DFT results

With SevenNet-0 (machine-learned potential), we obtain for the (001) surface of TiO2(B) (C2/m) (12.5 Å film) a surface energy γ of 0.36 J/m^2. Experiment gives TiO2 (rutile, P42/mnm) a mean surface energy of 2.2 J/m² (calorimetry).

With DFT-LDA, we obtain for the (100) tetragonal CaFe2PAs surface (I4mm, no. 107) (slab thickness = 5.9 Å) (remark: doubtful: it includes the strain energy of another functional's geometry) a surface energy γ of 2.01 J/m^2.